When the reaction N-H* + MoCl5 → N-MoCl4* + HCl at a full inhibitor layer of acetic acid (bound by AcOH + NH2* → C2H3O2* + NH3; 4.3 per nm²) on amorphous Si3N4 with 4.3×10¹⁴ cm⁻² NH2 and 4.3×10¹⁴ cm⁻² NH (1.16 nm² cell) is calculated with optB88-vdW//r2SCAN+rVV10 (remark: not checked against measurements; a higher saddle may lie on the way; from a constrained structure, not a true saddle; its edge-sharing tetrahedra may be unusually reactive; one patch of a glass that a learned potential made; the slab has a lower form), the transition-state energy referenced to the reactants at infinite separation is -0.45 eV, the activation barrier relative to the adsorbed state is 0.45 eV and the increase in TS energy caused by the inhibitor, relative to the uninhibited surface, each at its best site is 0.57 eV. When the second transition state in the aqueous cleavage of the Si-O bond of Si(OSiH3)2(CH3)-OSiH3 (a cluster model of a low-k organosilicate) by HF with acetic acid (3 further explicit waters, etchant at 1 mol/L, its parts already together, associative path; at this point: H transfer) is calculated with B3LYP-D4/C-PCM, the Si–O distance to the leaving group is 1.890 Å and the magnitude of the imaginary frequency ν‡ is 537 1/cm. When gas-phase negative ion formation via e⁻ + ZrCl3Br → ZrCl2Br⁻ + Cl is calculated with CCSD(T)//ωB97X-D3(BJ) (remark: not checked against measurements; a ground state's spin is unsure), the thermochemical threshold at 0 K is 3.44 eV. When C at the Σ27 (115)[1-10] symmetric tilt grain boundary in fcc Cu (interstitial, 3.01 solute atoms per nm²) is calculated with LAK + Landauer transport (remark: the same calculation in r2SCAN missed its lab check on pure metals' clean boundaries; may depend on the cell's size; the solute changed the boundary's structure; may not be converged), the excess specific resistance relative to the clean boundary is 0.245 fΩ m², the AR is 0.369 fΩ m², the average reflection probability R is 29.4 % and the Landauer conductance divided by cross-sectional area is 0.7957 ×10¹⁵ S/m². When gaseous Mn2(CO)10 is calculated with PBE0-D3(BJ), the molecular dipole is 0.00 D, the highest occupied molecular orbital (HOMO) energy is -6.98 eV, the calculated E_LUMO − E_HOMO is 4.88 eV, the zero-point vibrational energy (ZPVE) is 234.6 kJ/mol, the S°_298 is 653 J/(mol K) and the harmonic ν̃ of the most intense IR band is 2127 1/cm. We ran HSE06 on r2SCAN+rVV10 geometries on La,Gd-codoped polar orthorhombic (Pca2_1) ZrO2 with La on 6.25% and Gd on 6.25% of the cation sites and compensating vacancies on 3.12% of the O sites (stress-free, one quasi-random Zr28La2Gd2O62 cell) (remark: not checked against measurements; the polar phase is strongly distorted; 4f levels left out) and found that its calculated Eg (counting any defect levels) is 5.20 eV. When a free pair of neutral calcium and xenon atoms (lowest electronic state found, spin-unrestricted) is calculated with scalar-relativistic r2SCAN, the ⟨S²⟩(R = 0.6 Å) is 0.00, the ⟨S²⟩(R = 0.7 Å) is 0.00, the ⟨S²⟩(R = 0.8 Å) is 0.00, the ⟨S²⟩(R = 0.9 Å) is 0.00, the ⟨S²⟩(R = 1 Å) is 0.00 and the ⟨S²⟩(R = 1.1 Å) is 6.01. We ran PBE0-D3(BJ)//ωB97X-D3(BJ) on gaseous FeI2(CO)4 (name: tetracarbonyldiiodoiron) (remark: not checked against measurements) and found that its first vertical ionization energy is 8.36 eV, its adiabatic IP (cation undergoes rearrangement) is 8.09 eV and its adiabatic electron affinity EA_ad is 2.58 eV. When the reaction CHNH2* → CHNH* + H* on Si-terminated PtSi(011) (axes b < a < c) is calculated with harmonic transition-state theory on r2SCAN+rVV10//rev-vdW-DF2 (remark: the same calculation in rev-vdW-DF2 missed its lab check on barriers), the base-10 logarithm of the forward reaction rate constant in s⁻¹ at 200 °C is 5.4, the base-10 logarithm of the forward reaction rate constant in s⁻¹ at 300 °C is 6.7, the base-10 logarithm of the forward reaction rate constant in s⁻¹ at 400 °C is 7.6 and the log10 of the reverse reaction rate per site in s⁻¹ at unit coverages and 300 °C is 3.5. When one Rh atom on free-standing pristine hexagonal bilayer SiO2 is calculated with r2SCAN+rVV10 (remark: this method missed its lab check), the Eb at the lowest-energy site, relative to the free atom (positive = bound) is 0.81 eV, the ETS − E_free atom for penetration through the sheet is -0.51 eV, the formation energy at the most stable site, referenced to bulk Rh is 4.97 eV and the energy at the through-sheet saddle point with respect to bulk rhodium is 5.28 eV. When the polar Pca2₁ phase of ZrO2 with 3.12 cat.% Ba and compensating vacancies on 1.56% of O sites (stress-free, one quasi-random Zr31BaO63 cell, single domain, axis 1 the long one and 3 along the polarization as counted from fluorite) is calculated with r2SCAN+rVV10 (remark: not checked against measurements), the second-order elastic constant C11 is 356 GPa, the second-order elastic constant C22 is 349 GPa, the second-order elastic constant C33 is 351 GPa, the second-order elastic constant C23 is 114 GPa, the second-order elastic constant C13 is 104 GPa and the second-order elastic constant C12 is 134 GPa. We ran DD-PBE0 on HSE06 geometries on Ga on Al's site in alpha-Al2O3 (R-3c) (charge -1, spin 1/2, about C3 symmetry, nucleus: Al with 6 O at 1.85 to 1.99 Å, 4.92 Å from the atom with the most spin, mean of 3 alike) (remark: this charge is never the stable one) and found that its aluminum-27 nuclear quadrupole coupling eQV_zz/h is 2.28 MHz and its atomic spin population (Voronoi partitioning) is 0.001 electrons. When the reaction CH3C(O)O* + O* → CH2C(O)O* + OH* on the Rh(211) surface is calculated with harmonic transition-state theory on r2SCAN+rVV10//rev-vdW-DF2 (remark: the same calculation in rev-vdW-DF2 missed its lab check on barriers; the slab's lower magnetic state isn't used), the base-10 logarithm of the per-site forward rate constant in s⁻¹ at 200 °C and unit coverages is -2.6, the base-10 logarithm of the per-site forward rate constant in s⁻¹ at 300 °C and unit coverages is -0.1, the base-10 logarithm of the per-site forward rate constant in s⁻¹ at 400 °C and unit coverages is 1.7 and the log10 of the reverse reaction rate per site in s⁻¹ at unit coverages and 300 °C is 1.3. We ran r2SCAN+rVV10 on Ga-site Sn in free-standing GaTe single layer (remark: not checked against measurements) and found that its formation energy when neutral (from α-Sn and solid Ga) is 1.41 eV. When the metathesis reaction Al(CH3)2Cl + Si2H6 → AlH(CH3)2 + SiH3SiH2Cl in the gas phase is calculated with ωB97X-D3(BJ), the r(Al–Cl) of the reacting bond in the first reactant is 2.11 Å, the Mayer bond order of the reacting Al-Cl bond in the first reactant is 1.14, the Hirshfeld stockholder charge of the first reactant's aluminum atom is 0.58 e, the Si–H interatomic distance for the bond undergoing reaction in the second reactant is 1.49 Å, the MBO(Si–H) for the reacting bond in the second reactant is 0.95 and the Hirshfeld partial charge on Si at the reaction site of the second reactant is 0.2 e. We ran r2SCAN-D4//PBE0-D3(BJ) on the gas-phase reaction HfMe4 + H2S → HfMe3(SH) + CH4 (remark: not checked against measurements; the barrier from the reactants' complex may be much higher) and found that its ΔH‡ (298 K), one step, relative to separated reactants is 10.1 kJ/mol. We ran PBEsol on HSE06 geometries on the H–F complex (H_i–F_O) in monoclinic HfO2 (P2_1/c, no. 14) (charge -1, spin 1/2, on the O site with 3 Hf at a mean 2.08 Å, about C1 symmetry, nucleus: Hf with 7 O at 2.05 to 2.26 Å, 3.41 Å from the atom with the most spin) (remark: hardly checked against measurements for such a metal; this charge is never the stable one; the orbital term is left out, and may be large; the isotropic part lacks core polarization) and found that its isotropic hyperfine coupling constant of ¹⁷⁷Hf is 25.8 MHz and its ¹⁷⁷Hf dipolar HFC A_dip (A∥ = A_iso + 2A_dip) is -0.70 MHz. When the gas-phase dissociative ionization e⁻ + B(SMe)3 → B(SMe)2⁺ + SMe + 2 e⁻ is calculated with ωB97M-V//ωB97X-D3(BJ) (remark: not checked against measurements), the thermochemical threshold at 0 K is 10.53 eV. When the reaction SiCl* + H* → HCl* + Si* on Co/Si-terminated CoSi(100) precovered with 16.2 Si per nm² (1.17 nm² cell) is calculated with rev-vdW-DF2 (remark: this method missed its lab check on clean surfaces' barriers; the surface itself rearranges; the layer rearranges into a lower form than its reference; the barrier may be far too high, as the path may not begin at the reactant's lowest pose; the layer is metastable), the ETS − E(separately adsorbed products) is 0.87 eV. When the gas-phase oxidative addition RhCp + SiH2Cl2 → RhH(SiHCl2)Cp is calculated with ωB97X-D3(BJ), the Si–H distance in the product (broken bond) is 2.22 Å, the Mayer bond order of the broken Si-H bond in the product is 0.18, the product Rh-Si bond length (bond formed by the reaction) is 2.19 Å, the Mayer bond order between the newly bonded Rh and Si atoms in the product is 0.96, the product Rh-H bond length (bond formed by the reaction) is 1.57 Å and the Mayer bond order between the newly bonded Rh and H atoms in the product is 0.74. When an As dangling bond with mixed Al/Ga/In back bonds (one of each) near the As-terminated In0.5Ga0.5As(001)/Al2O3 interface (1.0 Å into the In0.5Ga0.5As from interface 2, the lower As-terminated (001) face of In0.5Ga0.5As against Al2O3, total charge 0, reaction: As• + NH3 → As-NH2 + H) is calculated with RPBE (remark: one path at one site in one model; the bonds that change differ from those named; the released atom ends up bonded, not free; not checked against measurements), the activation energy of the forward reaction is 0.97 eV, the reverse reaction barrier is 1.22 eV and the reaction energy, ΔE is -0.25 eV. We ran r2SCAN with semicore states on an O atom (bonded to 1 In, 1 Ga and 1 Zn at 1.80 to 2.14 Å) in amorphous InGaZnO4 of low density (5.53 g/cm³) (defect-free, quenched sample 1) (remark: such values missed their lab check; a learned potential made the glass) and found that its NQCC C_Q for ¹⁷O is 5.02 MHz. We ran PBEsol + Boltzmann transport with a constant mean free path on Zr2Cd (I4/mmm) (r2SCAN structure) (remark: the same calculation in r2SCAN missed its lab check; a component's sign depends on the scattering that is assumed) and found that its ordinary RH at 295 K (H ∥ a, low-field limit, negative if electron-like) is 3.54 ×10⁻¹⁰ m³/C, its RH (ordinary, B → 0, B ∥ c, T = 295 K, negative if electron-like) is -0.818 ×10⁻¹⁰ m³/C and its orientation-averaged normal Hall coefficient at 295 K (low field, negative for n-type conduction) is 2.09 ×10⁻¹⁰ m³/C. We ran r2SCAN-D4//ωB97X-D3(BJ) on the gas-phase ion-pair formation e⁻ + Si(CH2SiMe3)F3 → SiF3⁻ + CH2SiMe3⁺ (rearranged) + e⁻ (remark: not checked against measurements) and found that its thermochemical threshold at 0 K is 8.51 eV. We ran PBE0-D3(BJ)/SMD//B3LYP-D4 on the aqueous cleavage of the Si-O bond of Si(OH)3-OAl(OH)3⁻ (a cluster model of a silicate of Al) by HF2⁻ (3 further explicit waters, etchant at 1 mol/L, associative path) (remark: this method missed its lab check; the change with temperature is unreliable; continuum solvation is poor at so high a charge; the metal has fewer neighbors than in many solids, so may react far more easily than its film; the metal may hold too few waters; forms with a further bridge, which can be much lower, were left out) and found that its log10 of the Eyring rate constant per bond (s⁻¹) at 80 °C and 1 M etchant is 2.2. We ran hybrid DFT (HSE06) on a Fe substitutional on Hf (FeHf) in HfZrO4 (Pc, no. 7) (polar orthorhombic phase, Hf and Zr in alternate (001) planes, charge +2, spin 2, about C1 symmetry, nucleus: O with 1 Fe at 1.79 Å, 1 Zr at 2.53 Å and 1 Hf at 2.78 Å, 1.79 Å from the atom with the most spin) (remark: a lower, rearranged state exists; the ground state is unsure; the sign means little, as η is near 1) and found that its ¹⁷O quadrupolar coupling constant CQ is 8.06 MHz and its EFG asymmetry parameter η is 0.95. We ran DFT (r2SCAN) on an In atom (bonded to 5 O; 3.27 Å from the defect) at interstitial H (charge +1; as a hydroxyl; nearest metals In at 2.4 Å, In at 2.6 Å, Ga at 2.7 Å, In at 3.1 Å and In at 3.3 Å) in amorphous In-Ga-Zn oxide (In:Ga:Zn = 2:2:1) (remark: such values missed their lab check, which had only other elements; a learned potential made the glass; includes a lasting rearrangement of the glass; the sign means little, as η is near 1) and found that its C_Q (e²qQ/h) of ¹¹⁵In is 185 MHz and its EFG asymmetry parameter η is 0.93. When the aqueous ligand substitution [PtCl3(H2O)]⁻ + Cl⁻ → [PtCl4]²⁻ + H2O is calculated with PBE0-D3(BJ)/SMD//B3LYP-D4 with no outer waters (remark: the same calculation in ωB97M-V/SMD missed its lab check; the method's mean absolute error on like measurements is 8.8 log units), the common logarithm of the equilibrium binding constant at 25 °C is 7.1. We ran ωB97M-V/SMD//B3LYP-D4 with 12 explicit outer waters plus a DLPNO-CCSD(T) correction found without them on the binding of neutral C2H5NO2 to [Ti(OH)4(H2O)2] in water yielding [Ti(C2H4NO2)(OH)3(H2O)] and 2 H2O (ligand, in any protonation state: acetohydroxamate) (remark: not checked against measurements, and ωB97M-V/SMD's mean absolute error on binding constants is 1.8 log units) and found that its log K value for the reaction at 25 °C is 13.0. When C (Fd-3m, no. 227) (in biaxial tension in (100), equal strains in the plane, free along its normal) is calculated with DFT (r2SCAN), the interatomic distance of the C-C neighbours stretched most by the load at 22% biaxial strain is 1.754 Å, the interatomic distance of the C-C neighbours stretched most by the load at 24% biaxial strain is 1.774 Å, the interatomic distance of the C-C neighbours stretched most by the load at 26% biaxial strain is 1.793 Å, the interatomic distance of the C-C neighbours stretched most by the load at 28% biaxial strain is 1.812 Å, the interatomic distance of the C-C neighbours stretched most by the load at 30% biaxial strain is 1.831 Å and the interatomic distance of the C-C neighbours stretched most by the load at 32% biaxial strain is 1.850 Å. We ran RPBE ΔSCF on r2SCAN+rVV10 geometries on an O atom (bonded to H and C, and to Ru of the surface) of intact adsorbed acetic acid on clean RuAl(110) (coverage 1.00 per nm²) (remark: its lab check passed, but had no case like this) and found that its binding energy of the O 1s photoemission line (zero at the Fermi level, calibrated using one measured line) is 533.17 eV. When the reaction Ru(PhEt)(Et-chd) → Ru(PhEt)* + Et-chd (with further changes of bonds; Ru(PhEt)(Et-chd) = (1-ethyl-1,4-cyclohexadiene)(ethylbenzene)ruthenium) on amorphous SiO2 surface bearing 4.1 OH groups per nm² (1.45 nm² cell) is calculated with ωB97M-V//r2SCAN+rVV10 (remark: not checked against measurements; one patch of a glass that a learned potential made; other bonds change too; the slab has a lower form), the overall reaction energy, separated reactants to separated products is 0.62 eV.